Calculated properties

Formula & Space group & Functional & Remark & Alloy formation enthalpy from the Fm$\bar{3}$m parent compounds PbS and PbSe [meV per atom] \\
\hline
ordered PbSe$_{0.5}$S$_{0.5}$ & No. 123 & LDA & doubtful: the cell and its end members may not have kept one structure & 12.04 \\